Calculated properties

SnLaMg (P31m), neutral Sn self-interstitial (Sn(i)), 27-atom cell, from the pure elements | HSE06 (remark: doubtful: it includes the strain energy of another functional's geometry) | defect formation energy: 1.04 eV
Sn3PdLa3Ge2 (P31m), neutral Pd-on-Ge antisite defect (PdGe), 27-atom cell, from the pure elements | PET-OMAD-S (machine-learned potential) | defect formation energy: -1.07 eV